Calculated properties

r2SCAN, harmonic run on LuBiO₂ [R3̄m, No. 166] finished: lowest optical phonon at Γ (negative if imaginary) by r2SCAN = 53 cm⁻¹, highest phonon at Γ without the LO shift by r2SCAN = 566 cm⁻¹, lowest phonon among the waves that double the cell (negative if imaginary) by r2SCAN = 32 cm⁻¹, most imaginary phonon (negative, or 0 if there is none) by r2SCAN = 0 cm⁻¹, top of the phonon spectrum by r2SCAN = 567 cm⁻¹, mean phonon frequency by r2SCAN = 238 cm⁻¹
r2SCAN, harmonic run on ordered CuInSe₀.₅S₁.₅ [C2, No. 5] finished: lowest optical phonon at Γ (negative if imaginary) by r2SCAN = 67 cm⁻¹, highest phonon at Γ without the LO shift by r2SCAN = 311 cm⁻¹, lowest phonon among the waves that double the cell (negative if imaginary) by r2SCAN = 47 cm⁻¹, most imaginary phonon (negative, or 0 if there is none) by r2SCAN = 0 cm⁻¹, top of the phonon spectrum by r2SCAN = 322 cm⁻¹, mean phonon frequency by r2SCAN = 176 cm⁻¹
r2SCAN, harmonic run on Sr₂₃Ca₈YO₃₂ [P4/mmm, No. 123] finished: lowest optical phonon at Γ (negative if imaginary) by r2SCAN = 91 cm⁻¹, highest phonon at Γ without the LO shift by r2SCAN = 458 cm⁻¹, lowest phonon among the waves that double the cell (negative if imaginary) by r2SCAN = 55 cm⁻¹, most imaginary phonon (negative, or 0 if there is none) by r2SCAN = 0 cm⁻¹, top of the phonon spectrum by r2SCAN = 462 cm⁻¹, mean phonon frequency by r2SCAN = 233 cm⁻¹
r2SCAN, harmonic run on Nb₃NiSi₃ [C2/m, No. 12] finished: lowest optical phonon at Γ (negative if imaginary) by r2SCAN = 102 cm⁻¹, highest phonon at Γ without the LO shift by r2SCAN = 481 cm⁻¹, lowest phonon among the waves that double the cell (negative if imaginary) by r2SCAN = 50 cm⁻¹, most imaginary phonon (negative, or 0 if there is none) by r2SCAN = 0 cm⁻¹, top of the phonon spectrum by r2SCAN = 484 cm⁻¹, mean phonon frequency by r2SCAN = 262 cm⁻¹
r2SCAN, harmonic run on ScZr₄N₅ [I4/m, No. 87] finished: lowest optical phonon at Γ (negative if imaginary) by r2SCAN = 175 cm⁻¹, highest phonon at Γ without the LO shift by r2SCAN = 508 cm⁻¹, lowest phonon among the waves that double the cell (negative if imaginary) by r2SCAN = 131 cm⁻¹, most imaginary phonon (negative, or 0 if there is none) by r2SCAN = 0 cm⁻¹, top of the phonon spectrum by r2SCAN = 523 cm⁻¹, mean phonon frequency by r2SCAN = 341 cm⁻¹
r2SCAN, harmonic run on AgIn₂SbTe₂ [I4̄m2, No. 119] finished: lowest optical phonon at Γ (negative if imaginary) by r2SCAN = 30 cm⁻¹, highest phonon at Γ without the LO shift by r2SCAN = 177 cm⁻¹, lowest phonon among the waves that double the cell (negative if imaginary) by r2SCAN = 24 cm⁻¹, most imaginary phonon (negative, or 0 if there is none) by r2SCAN = 0 cm⁻¹, top of the phonon spectrum by r2SCAN = 187 cm⁻¹, mean phonon frequency by r2SCAN = 105 cm⁻¹
r2SCAN, harmonic run on Al3BC [P63cm] finished: lowest optical phonon at Γ (negative if imaginary) by r2SCAN = 119 cm⁻¹, highest phonon at Γ without the LO shift by r2SCAN = 863 cm⁻¹, lowest phonon among the waves that double the cell (negative if imaginary) by r2SCAN = 98 cm⁻¹, most imaginary phonon (negative, or 0 if there is none) by r2SCAN = 0 cm⁻¹, top of the phonon spectrum by r2SCAN = 863 cm⁻¹, mean phonon frequency by r2SCAN = 448 cm⁻¹
r2SCAN, harmonic run on Ni₃PdGe₄ [P2₁/m, No. 11] finished: lowest optical phonon at Γ (negative if imaginary) by r2SCAN = 63 cm⁻¹, highest phonon at Γ without the LO shift by r2SCAN = 275 cm⁻¹, lowest phonon among the waves that double the cell (negative if imaginary) by r2SCAN = 36 cm⁻¹, most imaginary phonon (negative, or 0 if there is none) by r2SCAN = 0 cm⁻¹, top of the phonon spectrum by r2SCAN = 275 cm⁻¹, mean phonon frequency by r2SCAN = 173 cm⁻¹